Relaxed structures from a DFT study of a Ga vacancy near the interface of SiO2 on the polar faces of Al0.25Ga0.75N

They can include metastable forms and reference structures, such as a clean host or a free molecule. Learned potentials proposed many of the starting structures, and made any amorphous part.

A periodic cell (Al20Ga58H6N75O73Si33, charge +4, net moment 1 μB), relaxed in r2SCAN:
265
Lattice="11.4786 0 0 -0.4415 11.4701 0 0.8757 -0.6175 24.9292" pbc="T T T"
N 8.47 7.118 0.45
N 2.351 8.737 0.402
N 4.645 11.01 0.517
N 0.162 6.404 0.645
N 5.418 7.888 0.634
N 9.394 4.125 0.661
N 6.236 4.866 0.723
N 3.299 5.682 0.681
N 7.207 1.87 0.847
N 1.035 3.398 0.799
N 7.751 10.278 0.817
N 1.881 0.418 0.921
N 10.345 1.131 0.892
N 4.14 2.703 0.907
N 10.719 9.501 0.853
Al 1.074 9.997 0.992
Ga 3.829 0.849 1.125
Ga 10.254 7.603 1.112
Ga 8.016 5.366 1.218
Ga 1.925 6.974 1.22
Ga 7.202 8.463 1.25
Ga 4.115 9.254 1.166
Ga 6.783 0.048 1.305
Ga 11.141 4.678 1.291
Al 5.015 6.146 1.339
Al 9.437 10.863 1.318
Al 0.542 1.692 1.356
Ga 8.984 2.38 1.371
Ga 2.787 3.962 1.388
Ga 5.913 3.157 1.475
N 1.133 9.909 3.04
Ga 1.969 0.289 3.224
N 3.761 0.838 3.22
N 8.032 5.425 3.227
N 1.967 6.972 3.209
N 10.266 7.654 3.158
N 7.161 8.457 3.227
N 4.12 9.207 3.173
N 6.78 0.062 3.278
N 0.619 1.626 3.278
N 8.971 2.379 3.334
N 2.805 3.97 3.336
N 11.168 4.659 3.259
N 5.001 6.201 3.255
Ga 10.795 9.451 3.294
N 9.453 10.772 3.266
N 5.904 3.183 3.398
Ga 0.183 6.451 3.819
Al 5.42 7.968 3.846
Al 2.408 8.713 3.842
Ga 10.322 1.105 3.865
Ga 7.199 1.85 3.935
Ga 4.114 2.635 3.895
Ga 1.04 3.423 3.899
Ga 9.386 4.194 3.891
Al 6.309 4.963 3.891
Al 3.262 5.729 3.885
Ga 8.498 7.198 3.854
Ga 7.654 10.236 3.858
Ga 4.574 10.983 3.857
N 2.472 8.656 5.713
N 10.308 1.12 5.827
N 0.991 3.45 5.849
N 6.313 4.977 5.797
N 3.224 5.727 5.795
N 0.184 6.462 5.816
N 8.527 7.262 5.825
N 5.427 8.031 5.769
N 7.63 10.297 5.843
N 7.17 1.825 5.887
N 4.085 2.633 5.853
N 9.439 4.225 5.856
N 4.593 10.995 5.852
N 11.119 9.634 6.006
N 0.662 10.11 6.092
Al 11.175 4.72 6.446
Al 1.949 7.007 6.401
Al 4.096 9.231 6.442
Al 6.766 0.071 6.483
Ga 8.911 2.453 6.456
Ga 5.906 3.214 6.487
Ga 2.784 3.97 6.476
Ga 8.049 5.455 6.516
Ga 4.992 6.256 6.502
Ga 10.251 7.506 6.549
Ga 7.157 8.493 6.517
Ga 4.012 0.913 6.599
Ga 0.362 1.867 6.621
Ga 9.229 10.971 6.57
N 11.186 4.682 8.325
N 1.924 6.972 8.3
N 6.751 0.105 8.374
N 3.669 0.897 8.441
N 0.649 1.585 8.435
N 8.981 2.38 8.367
N 5.861 3.23 8.43
N 2.805 3.929 8.398
N 10.278 7.789 8.418
N 4.168 9.239 8.363
N 9.431 10.771 8.415
N 8.034 5.451 8.46
N 5.053 6.251 8.494
N 7.13 8.486 8.469
N 1.053 10.12 8.738
Ga 2.389 8.743 8.946
Al 4.119 2.718 8.99
Ga 9.416 4.176 9.039
Ga 0.152 6.474 8.983
Ga 10.283 1.111 9.067
Ga 7.198 1.912 9.054
Ga 1.044 3.445 9.097
Ga 3.266 5.711 9.06
Ga 8.49 7.241 9.144
Ga 7.627 10.273 9.068
Ga 4.565 11.015 9.094
Al 1.975 0.423 9.154
Al 6.312 4.961 9.152
Al 5.408 8.009 9.174
Ga 10.747 9.54 9.175
N 4.088 2.746 10.802
N 10.304 1.125 10.931
N 9.431 4.11 10.933
N 0.15 6.509 10.885
N 2.362 8.69 10.89
N 7.253 1.928 10.99
N 0.984 3.325 11.009
N 3.19 5.734 11.031
N 7.702 10.305 10.956
N 4.53 11.041 11.046
N 2.014 0.441 11.068
N 6.314 4.944 11.099
N 8.535 7.257 11.064
N 5.34 8.092 11.153
N 10.823 9.595 11.152
Al 1.869 6.964 11.289
Ga 6.796 0.127 11.565
Ga 3.837 1.043 11.633
Al 0.553 1.562 11.638
Al 9.015 2.387 11.604
Ga 5.821 3.104 11.62
Ga 11.182 4.688 11.561
Ga 2.751 3.911 11.693
Ga 8.152 5.414 11.688
Ga 7.206 8.55 11.728
Al 3.944 9.35 11.706
Ga 1.205 10.083 11.662
Ga 9.422 10.849 11.678
Ga 4.97 6.226 11.831
Ga 10.319 7.738 11.787
O 5.042 1.961 13.039
O 2.636 9.813 13.116
O 11.7 0.935 13.224
H 2.781 3.773 13.205
O 6.946 -0.056 13.322
O 9.312 2.137 13.281
O 11.41 5.196 13.272
H 10.525 7.88 13.306
O 8.726 5.253 13.372
O 7.531 8.919 13.481
O 4.969 6.01 13.634
O 9.079 11.041 13.75
Si 10.291 1.095 14.023
Si 7.481 10.406 14.093
Si 10.101 5.255 14.217
O 3.25 7.711 14.505
Si 5.187 2.292 14.67
O 6.379 3.419 14.73
Si 2.99 9.293 14.693
O 4.396 10.044 14.876
Si 4.101 6.377 14.957
O 3.715 2.755 15.138
O 10.171 4.006 15.218
O 2.957 5.256 15.249
O 10.098 6.581 15.173
O 10.614 1.47 15.547
O 5.589 1.025 15.562
O 6.891 10.48 15.6
O 1.146 3.242 15.71
O 7.745 5.627 15.845
Si 2.673 3.772 15.852
O 1.909 9.548 15.852
Si 5.335 10.925 15.869
Si 7.104 4.116 16.034
Si 11.062 2.973 16.058
O 4.991 6.655 16.316
Si 8.932 6.7 16.284
O 8.642 8.301 16.505
O 10.938 9.666 16.646
O 8.11 3.056 16.725
O 5.877 4.332 17.074
Si 0.972 9.397 17.192
Si 9.487 9.416 17.349
O 4.789 10.591 17.338
O 2.973 3.796 17.415
O 10.588 3.104 17.606
Si 5.552 5.818 17.636
O 8.641 10.777 17.614
O 9.439 6.196 17.736
O 1.084 7.929 17.911
Si 9.022 3.002 18.081
O 1.426 10.524 18.29
O 6.889 6.326 18.448
O 4.369 5.676 18.717
Si 3.129 4.631 18.77
Si 5.342 -0.434 18.892
Si 8.459 0.057 18.934
O 8.827 1.617 18.868
Si 8.384 5.809 18.908
O 9.888 8.932 18.852
O 1.819 5.547 19.016
O 6.885 -0.096 19.108
O 8.518 4.197 19.069
O 4.493 0.928 19.158
Si 1.366 7.073 19.282
Si 1.661 -0.346 19.796
O 3.412 3.464 19.845
O 4.414 9.756 19.782
O 2.074 1.208 19.97
Si 3.558 1.88 20.093
O 2.558 7.843 20.065
Si 9.93 9.862 20.187
O 11.173 10.887 20.246
O 8.853 6.53 20.278
O 11.545 6.911 20.259
O 8.634 10.807 20.257
Si 3.238 9.152 20.706
O 2.13 10.321 20.882
Si 10.152 7.147 21.019
O 9.996 8.735 21.338
O 4.247 1.88 21.57
O 5.802 -0.24 22.021
O 3.652 8.743 22.25
O 10.11 6.433 22.528
Si 5.239 1.147 22.571
O 6.156 8.593 23.098
O 5.361 4.176 23.188
O 1.591 7.263 23.2
O 11.494 4.208 23.259
O 2.75 4.628 23.325
O 7.37 6.191 23.347
O 6.42 1.916 23.39
O 10.151 1.876 23.359
O 8.789 4.113 23.374
Ga 6.054 10.336 23.4
O 1.539 0.807 23.514
O 4.64 6.592 23.487
Si 2.77 8.282 23.517
O 7.796 10.869 23.507
Ga 1.193 5.523 23.586
Si 8.936 6.658 23.613
O 8.709 8.254 23.575
Ga 7.023 3.707 23.673
O 10.363 10.271 23.719
O 4.16 0.543 23.765
Ga 11.244 0.556 23.802
Si 10.204 3.427 23.758
Si 4.199 5.04 23.795
Si 6.135 7.193 23.772
O 2.009 9.759 23.886
Si 2.72 -0.102 24.033
Si 8.851 9.784 23.961
H 8.04 1.239 24.748
H 1.951 2.812 24.702
H 5.152 2.184 24.826
H 11.464 8.994 24.761

A periodic cell (Al20Ga58H6N75O73Si33, charge +3), relaxed in r2SCAN:
265
Lattice="11.4786 0 0 -0.4415 11.4701 0 0.8757 -0.6175 24.9292" pbc="T T T"
N 2.344 8.749 0.404
N 8.479 7.129 0.458
N 4.646 11.015 0.521
N 5.422 7.897 0.636
N 9.396 4.128 0.662
N 6.238 4.872 0.722
N 3.301 5.687 0.683
N 0.157 6.415 0.654
N 7.209 1.877 0.845
N 1.033 3.4 0.804
N 10.718 9.512 0.826
N 7.768 10.288 0.82
N 1.882 0.416 0.924
N 10.347 1.121 0.898
N 4.141 2.705 0.91
Al 1.06 9.997 1.025
Ga 3.828 0.851 1.143
Ga 10.264 7.636 1.141
Ga 8.02 5.375 1.223
Ga 1.924 6.98 1.227
Ga 4.113 9.259 1.171
Ga 6.791 0.053 1.306
Ga 11.14 4.686 1.297
Al 5.017 6.152 1.343
Ga 7.208 8.473 1.257
Al 0.545 1.69 1.365
Ga 8.988 2.379 1.372
Ga 2.787 3.966 1.391
Al 9.455 10.848 1.357
Ga 5.915 3.162 1.477
N 1.127 9.914 3.054
N 3.761 0.841 3.223
N 8.034 5.432 3.226
N 1.968 6.976 3.207
N 10.272 7.676 3.175
N 7.163 8.462 3.228
N 4.122 9.212 3.169
N 6.783 0.068 3.275
Ga 1.969 0.29 3.253
N 0.62 1.628 3.283
N 8.972 2.384 3.332
N 2.805 3.974 3.335
N 11.168 4.665 3.259
N 5.002 6.205 3.254
N 9.46 10.772 3.285
N 5.905 3.189 3.397
Ga 10.809 9.462 3.465
Ga 0.184 6.457 3.829
Ga 10.32 1.112 3.876
Ga 7.2 1.854 3.938
Ga 4.116 2.641 3.9
Ga 1.039 3.429 3.904
Ga 9.386 4.199 3.896
Al 6.311 4.968 3.895
Al 3.262 5.735 3.89
Ga 8.502 7.204 3.863
Al 5.421 7.972 3.85
Al 2.412 8.717 3.854
Ga 7.654 10.24 3.869
Ga 4.578 10.985 3.862
N 2.488 8.647 5.706
N 10.301 1.123 5.827
N 0.987 3.456 5.846
N 6.316 4.979 5.796
N 3.224 5.725 5.793
N 0.183 6.47 5.815
N 8.532 7.267 5.826
N 5.433 8.032 5.766
N 7.632 10.299 5.842
N 4.598 10.995 5.846
N 7.168 1.828 5.885
N 4.083 2.632 5.851
N 9.437 4.227 5.854
N 11.075 9.615 5.917
N 0.605 10.109 6.186
Al 11.171 4.731 6.449
Al 1.95 7.014 6.404
Al 4.093 9.229 6.442
Al 6.77 0.072 6.485
Ga 8.91 2.453 6.459
Ga 5.904 3.217 6.49
Ga 2.781 3.971 6.477
Ga 8.053 5.464 6.521
Ga 4.992 6.259 6.503
Ga 10.263 7.551 6.548
Ga 7.159 8.495 6.52
Ga 4.011 0.908 6.598
Ga 0.355 1.869 6.62
Ga 9.251 10.951 6.566
N 11.18 4.681 8.323
N 1.92 6.972 8.297
N 6.745 0.107 8.37
N 3.663 0.898 8.433
N 0.638 1.595 8.429
N 8.972 2.385 8.366
N 5.853 3.231 8.43
N 2.801 3.931 8.394
N 10.273 7.789 8.417
N 4.162 9.238 8.355
N 9.42 10.774 8.41
N 8.029 5.453 8.46
N 5.05 6.251 8.489
N 7.123 8.487 8.467
N 1.031 10.126 8.529
Ga 2.333 8.793 8.896
Al 4.106 2.712 8.985
Ga 9.412 4.179 9.039
Ga 0.145 6.479 8.976
Al 1.945 0.355 9.082
Ga 10.276 1.108 9.055
Ga 7.191 1.912 9.051
Ga 1.04 3.439 9.092
Ga 3.258 5.719 9.05
Ga 8.494 7.249 9.143
Ga 10.802 9.56 9.134
Ga 7.628 10.273 9.06
Ga 4.555 11.01 9.081
Al 6.308 4.963 9.152
Al 5.395 8.014 9.168
N 4.079 2.743 10.798
N 10.294 1.125 10.92
N 9.426 4.11 10.934
N 0.147 6.504 10.879
N 2.355 8.692 10.857
N 7.688 10.305 10.949
N 1.997 0.426 11.024
N 7.246 1.927 10.985
N 0.981 3.324 11.002
N 3.188 5.733 11.022
N 4.522 11.038 11.035
N 6.308 4.941 11.098
N 8.525 7.255 11.062
N 5.332 8.09 11.148
N 10.804 9.591 11.12
Al 1.868 6.973 11.249
Ga 6.784 0.125 11.558
Ga 3.808 1.028 11.589
Al 0.552 1.552 11.61
Al 9.01 2.385 11.597
Ga 5.811 3.098 11.614
Ga 11.182 4.69 11.554
Ga 1.181 10.068 11.593
Ga 9.421 10.836 11.642
Ga 2.744 3.912 11.685
Ga 8.15 5.418 11.687
Ga 7.198 8.548 11.718
Al 3.923 9.344 11.687
Ga 4.962 6.226 11.822
Ga 10.318 7.753 11.784
O 5.041 1.963 13.035
O 2.652 9.789 13.106
O 11.7 0.95 13.208
H 2.783 3.784 13.198
O 6.942 -0.05 13.318
O 9.301 2.133 13.276
O 11.404 5.16 13.276
H 10.525 7.843 13.295
O 8.714 5.251 13.377
O 7.518 8.921 13.474
O 4.965 6.014 13.631
O 9.079 11.039 13.741
Si 10.29 1.091 14.003
Si 7.483 10.411 14.078
Si 10.095 5.242 14.213
O 3.251 7.704 14.546
Si 5.185 2.283 14.66
O 6.375 3.414 14.74
Si 2.993 9.289 14.683
O 4.396 10.041 14.888
Si 4.107 6.37 14.961
O 3.713 2.741 15.138
O 10.156 3.992 15.22
O 10.1 6.558 15.184
O 2.966 5.245 15.258
O 10.615 1.457 15.533
O 5.59 1.022 15.563
O 6.9 10.482 15.591
O 1.143 3.237 15.707
Si 2.673 3.76 15.847
O 1.903 9.554 15.84
O 7.745 5.606 15.866
Si 5.345 10.922 15.864
Si 11.058 2.96 16.045
Si 7.105 4.095 16.044
O 5.007 6.63 16.32
Si 8.938 6.679 16.289
O 8.64 8.28 16.513
O 10.931 9.66 16.649
O 8.109 3.03 16.732
O 5.886 4.306 17.095
Si 0.972 9.395 17.179
Si 9.48 9.4 17.35
O 4.815 10.588 17.342
O 2.971 3.778 17.413
O 10.593 3.084 17.599
Si 5.56 5.797 17.642
O 8.628 10.757 17.624
O 9.445 6.183 17.746
O 1.084 7.929 17.909
Si 9.03 2.982 18.08
O 1.428 10.523 18.278
O 6.893 6.305 18.465
O 4.37 5.66 18.719
Si 3.126 4.62 18.762
Si 5.347 -0.437 18.894
Si 8.459 0.045 18.944
O 8.844 1.6 18.875
Si 8.391 5.79 18.915
O 9.883 8.916 18.853
O 1.818 5.542 19.001
O 6.884 -0.088 19.133
O 8.528 4.178 19.071
O 4.487 0.921 19.151
Si 1.369 7.068 19.276
Si 1.66 -0.356 19.787
O 3.401 3.456 19.845
O 4.415 9.752 19.782
O 2.073 1.197 19.972
Si 3.555 1.872 20.091
O 2.567 7.832 20.057
Si 9.931 9.848 20.186
O 11.171 10.878 20.23
O 8.864 6.507 20.287
O 11.553 6.9 20.26
O 8.634 10.789 20.265
Si 3.24 9.142 20.705
O 2.124 10.305 20.87
Si 10.161 7.133 21.024
O 10.005 8.722 21.335
O 4.252 1.874 21.563
O 5.798 -0.246 22.031
O 3.649 8.734 22.248
O 10.116 6.436 22.539
Si 5.239 1.145 22.575
O 6.159 8.597 23.096
O 5.359 4.173 23.192
O 1.585 7.272 23.202
O 11.495 4.216 23.262
O 2.75 4.645 23.327
O 6.423 1.917 23.384
O 10.165 1.879 23.362
O 8.789 4.103 23.369
O 7.382 6.2 23.354
Ga 6.051 10.337 23.418
O 1.545 0.82 23.524
O 4.653 6.592 23.49
Si 2.759 8.297 23.522
O 7.791 10.876 23.523
Ga 1.189 5.534 23.602
Si 8.946 6.676 23.626
O 8.714 8.269 23.576
Ga 7.023 3.709 23.679
O 10.361 10.285 23.664
O 4.159 0.555 23.767
Ga 11.251 0.556 23.812
Si 10.206 3.43 23.762
Si 4.202 5.046 23.8
Si 6.143 7.199 23.778
O 2.009 9.774 23.867
Si 2.722 -0.096 24.042
Si 8.862 9.8 23.964
H 8.043 1.244 24.747
H 1.946 2.808 24.707
H 11.473 8.996 24.735
H 5.149 2.181 24.828

A periodic cell (Al20Ga58H6N75O73Si33, charge +1, net moment 2 μB), relaxed in r2SCAN:
265
Lattice="11.4786 0 0 -0.4415 11.4701 0 0.8757 -0.6175 24.9292" pbc="T T T"
N 2.289 8.8 0.391
N 8.463 7.172 0.47
N 5.395 7.915 0.648
N 4.582 11.052 0.562
N 9.364 4.158 0.651
N 6.207 4.887 0.723
N 3.269 5.702 0.682
N 0.119 6.442 0.667
N 7.177 1.899 0.835
N 0.999 3.397 0.813
N 10.707 9.552 0.797
N 7.737 10.313 0.808
N 1.832 0.414 0.851
N 10.329 1.143 0.892
N 4.094 2.681 0.955
Al 1.031 10.035 1.143
Ga 7.993 5.404 1.218
Ga 1.893 7.012 1.222
Ga 10.257 7.704 1.184
Ga 4.07 9.278 1.177
Ga 6.751 0.079 1.307
Ga 3.702 0.832 1.265
Ga 11.114 4.698 1.295
Al 4.984 6.169 1.348
Ga 7.179 8.504 1.267
Al 0.544 1.665 1.403
Ga 8.961 2.399 1.352
Ga 2.751 3.975 1.394
Al 9.44 10.862 1.36
Ga 5.874 3.169 1.475
N 1.105 9.929 3.065
N 8 5.466 3.215
N 1.944 6.989 3.194
N 10.263 7.751 3.219
N 7.133 8.487 3.222
N 4.096 9.223 3.163
N 6.735 0.095 3.268
N 3.645 0.829 3.311
N 0.576 1.641 3.287
N 8.912 2.431 3.299
N 2.769 3.992 3.333
N 11.133 4.69 3.252
N 4.971 6.221 3.252
N 9.413 10.812 3.257
N 5.856 3.208 3.393
Ga 1.851 0.254 3.687
Ga 10.802 9.552 3.68
Ga 0.161 6.483 3.817
Ga 8.485 7.238 3.847
Al 5.393 7.989 3.849
Ga 10.251 1.161 3.863
Ga 7.16 1.882 3.933
Ga 4.068 2.649 3.906
Ga 1 3.438 3.9
Ga 9.351 4.227 3.887
Al 6.278 4.986 3.888
Al 3.23 5.749 3.892
Al 2.386 8.726 3.88
Ga 7.625 10.273 3.853
Ga 4.537 10.994 3.868
N 2.521 8.618 5.696
N 11.2 10.318 5.653
N 0.614 11.219 5.665
N 10.165 1.244 5.797
N 0.968 3.404 5.838
N 9.404 4.266 5.84
N 6.29 4.989 5.787
N 3.208 5.708 5.793
N 0.188 6.436 5.799
N 8.521 7.284 5.805
N 5.445 8.032 5.76
N 7.637 10.317 5.818
N 4.603 10.988 5.842
N 7.122 1.856 5.874
N 4.054 2.627 5.851
Ga 8.87 2.489 6.45
Al 11.164 4.677 6.429
Al 1.95 7.034 6.385
Al 4.083 9.216 6.419
Ga 9.341 10.956 6.43
Al 6.775 0.088 6.459
Ga 0.412 1.677 6.475
Ga 5.864 3.224 6.478
Ga 2.745 3.958 6.463
Ga 8.023 5.477 6.503
Ga 4.967 6.27 6.491
Ga 10.256 7.465 6.519
Ga 7.16 8.525 6.493
Ga 3.979 0.886 6.565
N 6.728 0.125 8.343
N 11.16 4.696 8.304
N 1.917 6.974 8.289
N 4.165 9.24 8.342
N 9.396 10.807 8.314
N 3.658 0.909 8.406
N 0.616 1.603 8.359
N 8.94 2.415 8.36
N 5.833 3.245 8.421
N 2.786 3.934 8.385
N 8.007 5.465 8.443
N 10.258 7.771 8.362
N 7.12 8.499 8.441
N 5.035 6.259 8.485
Ga 2.366 8.768 8.9
N 1.043 10.126 8.857
Al 1.935 0.423 9.035
Ga 10.27 1.13 8.986
Ga 7.173 1.922 9.028
Al 4.093 2.717 8.97
Ga 1.009 3.428 9.029
Ga 9.394 4.195 9.018
Ga 3.243 5.717 9.047
Ga 0.148 6.484 8.957
Ga 10.714 9.561 9
Ga 7.622 10.3 8.995
Al 6.292 4.97 9.138
Ga 8.475 7.253 9.114
Ga 4.544 11.018 9.053
Al 5.397 8.023 9.154
N 4.074 2.74 10.79
N 10.287 1.143 10.87
N 9.416 4.127 10.917
N 0.145 6.526 10.858
N 2.381 8.688 10.918
N 7.657 10.32 10.892
N 1.98 0.501 10.985
N 7.235 1.93 10.965
N 0.968 3.355 10.951
N 3.18 5.738 11.029
N 8.515 7.246 11.031
N 10.673 9.568 10.991
Ga 1.055 10.087 11.018
N 4.51 11.048 10.997
N 6.304 4.94 11.088
N 5.347 8.09 11.126
Al 1.862 6.984 11.28
Ga 6.759 0.128 11.523
Ga 11.178 4.711 11.513
Ga 3.784 1.012 11.556
Al 0.543 1.596 11.568
Al 8.997 2.393 11.554
Ga 5.804 3.097 11.596
Ga 9.389 10.855 11.556
Ga 2.729 3.907 11.659
Ga 8.144 5.423 11.676
Ga 10.299 7.778 11.742
Ga 7.203 8.557 11.671
Al 3.951 9.357 11.738
Ga 4.966 6.237 11.802
O 5.085 1.967 13.03
O 11.699 1.108 13.193
O 9.242 2.157 13.249
H 2.754 3.737 13.173
O 11.406 5.164 13.246
O 6.919 -0.132 13.28
H 10.524 7.856 13.25
O 3.11 9.725 13.258
O 8.715 5.257 13.375
O 7.605 8.912 13.423
O 5.008 6.023 13.617
O 9.112 11.074 13.642
Si 10.277 1.142 13.949
Si 7.551 10.405 14.012
Si 10.106 5.239 14.191
Si 5.234 2.192 14.662
O 3.244 7.582 14.737
O 6.413 3.331 14.823
Si 3.191 9.191 14.794
Si 4.179 6.284 14.983
O 3.758 2.605 15.177
O 10.205 3.989 15.205
O 3.076 5.115 15.239
O 10.115 6.545 15.181
O 4.622 9.735 15.272
O 5.618 0.886 15.508
O 10.585 1.453 15.502
O 7.103 10.52 15.562
O 1.19 3.17 15.69
Si 2.731 3.659 15.844
O 1.972 9.547 15.83
O 7.811 5.522 15.926
Si 11.097 2.932 16.014
Si 5.546 10.852 15.955
Si 7.17 4.005 16.108
O 5.124 6.5 16.323
Si 8.986 6.636 16.319
O 8.68 8.234 16.575
O 10.951 9.672 16.686
O 8.191 2.944 16.781
O 5.985 4.207 17.199
Si 1.023 9.401 17.151
O 3.01 3.726 17.416
Si 9.508 9.372 17.404
O 5.216 10.672 17.504
O 10.682 3.064 17.583
Si 5.65 5.72 17.675
O 8.602 10.687 17.749
O 9.527 6.14 17.766
O 1.106 7.941 17.911
Si 9.14 2.935 18.112
O 1.505 10.537 18.233
O 6.975 6.246 18.508
Si 3.171 4.605 18.741
O 4.431 5.627 18.721
O 9.019 1.563 18.935
O 1.877 5.551 18.943
Si 8.484 5.748 18.944
O 9.946 8.878 18.894
Si 5.512 -0.397 19.047
Si 8.553 0.033 19.089
O 8.636 4.136 19.098
O 4.559 0.914 19.194
Si 1.428 7.07 19.261
O 6.999 0.031 19.456
Si 1.753 -0.357 19.745
O 3.432 3.464 19.844
O 4.539 9.736 19.83
O 2.129 1.205 19.933
O 2.639 7.841 20.011
Si 3.605 1.883 20.096
Si 10.052 9.81 20.225
O 11.273 10.853 20.198
O 8.957 6.481 20.305
O 11.64 6.844 20.279
O 8.766 10.756 20.376
Si 3.32 9.13 20.707
O 2.23 10.319 20.817
Si 10.254 7.098 21.058
O 10.164 8.687 21.365
O 4.288 1.921 21.561
O 5.744 -0.248 22.074
O 3.657 8.681 22.247
Si 5.22 1.164 22.605
O 10.139 6.434 22.58
O 6.151 8.625 23.134
O 5.329 4.164 23.198
O 1.544 7.298 23.195
O 11.479 4.228 23.259
O 2.726 4.689 23.321
O 6.422 1.921 23.398
O 10.142 1.903 23.357
O 8.757 4.107 23.353
O 7.391 6.24 23.364
O 8.169 -0.568 23.541
O 1.519 0.862 23.465
O 4.669 6.588 23.494
O 8.726 8.315 23.531
Si 2.695 8.353 23.513
Ga 5.985 10.36 23.486
Ga 1.157 5.563 23.623
Si 8.95 6.729 23.643
O 10.309 10.342 23.623
Ga 6.998 3.712 23.695
O 1.974 9.832 23.707
O 4.111 0.63 23.755
Ga 11.246 0.593 23.824
Si 10.18 3.451 23.758
Si 4.184 5.059 23.805
Si 6.136 7.217 23.797
Si 2.686 -0.067 24.008
Si 8.826 9.844 23.959
H 7.997 1.259 24.738
H 1.908 2.78 24.716
H 11.5 9.019 24.704
H 5.077 2.102 24.871
